| Crystal | Symmetry | System | Method | VBM depth below vacuum [eV] |
|---|---|---|---|---|
| ilmenite-type NbLiO$_3$ | R-3, rhombohedral | (0001)-oriented surface, 4.7-Å-thick slab | GGA-PBEsol | 6.65 |